Calculated properties

| Compound | Symmetry | experiment | Functional | Remark | Result |
|---|---|---|---|---|---|
| F8 Lu1 U1 | #111 | - | r²SCAN+U | - | volume 12.6 Å³ per atom |
| Ag1 Cs3 I4 | #217 | - | r²SCAN+rVV10 | - | energy of formation -1.38 eV per atom |
| LiPO2F2 | C2/m | - | r²SCAN | - | energy of formation -2.71 eV per atom |
| Ba1 Mg1 Si1 | #129 | - | HSE06 | - | calculated band gap 0.00 eV |
| H6 Na1 Rb1 Si2 | #148 | - | r²SCAN | - | net moment 0.00 μB per atom |
| Li4 O6 Os1 Rh1 | #12 | - | r²SCAN | - | net moment 0.00 μB per atom |
| Cr4 La3 O12 | #47 | - | PBE | - | volume 11.8 Å³ per atom |
| Ba2 Lu1 O6 U1 | #14 | - | PBE | - | calculated band gap 0.88 eV |
| Ag2 S3 | #63 | - | r²SCAN+D4 | - | density 5.05 g/cm³; energy above competing phases 70 meV/atom |
| Fe4 H10 Mg7 O18 | #156 | - | r²SCAN+rVV10 | - | volume 8.8 Å³ per atom |
| ScAu2Cd | Fm-3m | - | r²SCAN | - | energy of formation -0.64 eV per atom |
| Co2 O5 Rb3 | #8 | - | r²SCAN+U | the magnetic order is undecided | largest atomic moment 2.87 μB; magnetisation 0.05 T; lead of parallel spins over the best other order -298 meV per magnetic atom |
| nickeline (NiAs) | P63/mmc | - | r²SCAN | - | bulk modulus 149 GPa |
| RbCrI3 | C2/c | - | r²SCAN+rVV10 | - | largest atomic moment 3.67 μB; magnetisation 0.00 T; lead of parallel spins over the best other order -11 meV per magnetic atom |
| Na3 Rh4 Si4 | #217 | - | r²SCAN | - | density 5.02 g/cm³; cohesive energy 4.57 eV/atom; states at Fermi level 0.35 per eV per atom |
| B2 Hf1 O6 Sr1 | #11 | - | r²SCAN | - | electronic permittivity by r2SCAN 3.36 |
| As2 Ba1 Fe1 Ni1 | #129 | - | PBE | - | density 6.53 g/cm³; energy above competing phases 10 meV/atom; cohesive energy 4.11 eV/atom; states at Fermi level 0.79 per eV per atom |
| Ni1 O3 Y1 | #12 | Ni1 O3 Y1 (monoclinic perovskite, P21/c): ordered moment 1.4 μB (for Ni, Ni2+ site of charge-disproportionated structure) | r²SCAN+U | - | largest atomic moment 1.44 μB; magnetisation 0.22 T; size of the spin polarisation at Fermi level 100 %; lead of parallel spins over the best other order 30 meV per magnetic atom |
| Cu1 Hf1 K1 Se3 | #11 | - | r²SCAN+rVV10 | - | volume 24.3 Å³ per atom |
| Al2 Cs1 F7 | #123 | - | r²SCAN | - | volume 13.8 Å³ per atom |
| B1 C3 K2 N3 | #189 | - | r²SCAN | - | calculated band gap 1.88 eV |
| In1 Li3 Si2 Zn1 | #160 | - | HSE06 | - | calculated band gap 0.32 eV |
| Au1 Ge1 Lu1 | #186 | - | r²SCAN | - | density 11.55 g/cm³; energy above competing phases 51 meV/atom; cohesive energy 4.65 eV/atom; states at Fermi level 0.078 per eV per atom |
| Cl7 K1 Mo2 | #5 | - | r²SCAN | - | net moment 0.00 μB per atom |